Calculated properties

crystal & space group & case & method & bulk modulus B0 [GPa] \\
\hline
TlZnO(AsO4) & Pnnm & - & r2SCAN & 67 \\
Cu6SbAs & I213 & - & r2SCAN & 98 \\
InZrF7 & P2_1/c & - & r2SCAN & 55 \\
LaNi4Ga & Cmmm & - & r2SCAN & 139 \\
TiCr2B4 & Immm & spin-paired calculation & r2SCAN & 293 \\
Sr24B7N23 & P4mm & - & r2SCAN & 64 \\
SrPtZn & P6_3/mmc & - & r2SCAN & 65 \\
Rb2BaAu4 & Immm & - & r2SCAN & 22 \\